Simulation summary

At the r²SCAN+U level, KZnCrF6 [P-31c, No. 163] shows a √⟨u_c²⟩ of K at 298 K of 0.114 Å, a u_rms,⊥c(K, 298 K) of 0.142 Å, a √⟨u_c²⟩ of Zn at 298 K of 0.137 Å, a u_rms,⊥c(Zn, 298 K) of 0.101 Å, a √⟨u_c²⟩ of Cr at 298 K of 0.122 Å and a u_rms,⊥c(Cr, 298 K) of 0.096 Å. According to r²SCAN+rVV10, NiPt2Se6 [C2/m, No. 12] has an averaged Ni self-IFC of 216 N/m, an averaged Pt self-IFC of 300 N/m and an averaged Se self-IFC of 144 N/m.